First-principles data

Formula, Symmetry, System, Functional, "Seebeck coefficient with 10¹⁹ electrons per cm³ at 300 K, with scattering in proportion to the density of states [μV/K]", "Seebeck coefficient with 10¹⁹ holes per cm³ at 300 K, with scattering in proportion to the density of states [μV/K]"
tetragonal InTiTaO₆, "P4₂nm, #102", "temperature: 300, doping: 19", scattering in proportion to the density of states in r2SCAN with spin-orbit coupling, -286, 322
PbGeTe2, R3m, "temperature: 300, doping: 19", scattering in proportion to the density of states in r2SCAN, -199, 278
rhombohedral In₃AsTe₃, "R3m, #160", "temperature: 300, bands: hse06, doping: 19", "Boltzmann transport with scattering in proportion to the density of states (r2SCAN's bands fitted to HSE06's, with spin-orbit coupling)", -53, 295
rhombohedral AlGeTe₃, "R3̄, #148", "temperature: 300, doping: 19", scattering in proportion to the density of states in r2SCAN with spin-orbit coupling, -269, 180